Computed values

Compound	Symmetry	Case	Functional	Theoretical band gap E_g [eV]
In₂GaAlO₆	R3, #146	+3% biaxial strain in the (0001) plane	DFT (PBEsol)	1.8
Pt₆TaGeSi	P6̄, #174	-	DFT (PBEsol)	0.0
ZrTiGe₂Si₂	F222, #22	-	rev-vdW-DF2	0.0
Mg₂Cd₄Se₃Te₃	P3m1, #156	on the lattice of Mg2Zn4Se3Te3	r2SCAN meta-GGA	1.0